First-principles data

An O atom (neighbours Ga at 1.80 Å (which has 4 O), Zn at 1.93 Å (4 O), In at 2.15 Å (4 O); 3.04 Å from the defect) at an O vacancy (charge +1; the missing O was bonded to 2 In, 1 Ga and 1 Zn; nearest metals In at 2.0 Å, Zn at 2.2 Å, Ga at 2.3 Å, In at 2.8 Å and Zn at 3.2 Å) in glassy InGaZnO$_4$ was studied in r2SCAN (remark: a learned potential made the glass; it may ionize in a larger cell; this form is never the stable one in HSE06), where its s-orbital spin population in the atom's PAW sphere equals 0.008 electrons and its on-site p spin magnetisation within the PAW radius equals 0.050 electrons.